r2SCAN predicts that Fe2Co3Ga in C2/m has a net moment of 1.80 μB per atom.